DFT results

Within r2SCAN+rVV10, the reaction Si-O + H2O → Si-OH + H-O of one molecule with one Si-O bond in organosilicate glass (SiCOH) with one methyl group to each Si (modelled as Si22C22O33H66) (at one 1.62 Å bond picked as typical, with the attacked Si bonded to 3 O and 1 C, and the leaving O to 2 Si at an angle of 168° to the bond, before the molecule comes) (remark: the glass is a bond-switching model) is found to have a Bader charge on Si at the site of attack of 3.17 e and a Bader charge of the leaving oxygen of -1.66 e. Within r2SCAN-D4/SMD//B3LYP-D4 with 12 explicit outer waters, the reaction [Ti(OH)4(H2O)2] + C3H7NO2 ⇌ [Ti(C3H6NO2)(OH)3(H2O)] + 2 H2O in aqueous solution (ligand, in any protonation state: β-alaninate) (remark: not checked against measurements, and ωB97M-V/SMD's mean absolute error on binding constants is 1.8 log units) is found to have a base-10 logarithm of the equilibrium constant at 25 °C of 2.9. Within r2SCAN + a Boltzmann size-effect model, Rh3Nb in No. 221 ((001) top surface, current in that plane and perpendicular to [100], single crystal with fully diffuse surfaces) (remark: not checked against measurements; its bulk resistivity comes from a calculation that missed its lab check) is found to have a film resistivity ρ at t = 5 nm, T = 295 K of 17.7 μΩ cm, a film resistivity ρ at t = 10 nm, T = 295 K of 13.2 μΩ cm and a film resistivity ρ at t = 20 nm, T = 295 K of 10.8 μΩ cm. Within harmonic transition-state theory on RPBE//rev-vdW-DF2, CH2C(C)C(C)CHCHCC* → CH2C(C)C(C)CHCHC* + C* on Ru(0001) is found to have a log10(k1/s⁻¹), forward step, T = 200 °C of 2.6, a log10(k1/s⁻¹), forward step, T = 300 °C of 4.4, a log10(k1/s⁻¹), forward step, T = 400 °C of 5.6 and a log10 of the reverse reaction rate per site in s⁻¹ at unit coverages and 300 °C of -0.6.